{"formula": "low-density amorphous InGaZnO4 (5.24 g/cm³)", "case": "In atom (bonded to 5 O; 2.58 Å from the defect) at interstitial H (charge -1; as a hydroxyl; nearest metals Ga at 2.5 Å, In at 2.6 Å, In at 2.8 Å, In at 2.8 Å and In at 3.1 Å)", "xc": "r²SCAN", "remark": "not checked against measurements; a learned potential made the glass; metals trap two of the electrons, and in HSE06 such forms are almost never as stable as charge +1; without the cell's charged background, about 0.2 eV higher per unit of positive charge; with the core hole its sign may differ", "initial-state chemical shift of the In 1s binding energy from its mean in the defect-free film [eV]": 0.24, "initial-state In 1s core-level shift (CLS) from the same atom's binding energy in the pristine structure [eV]": -0.13}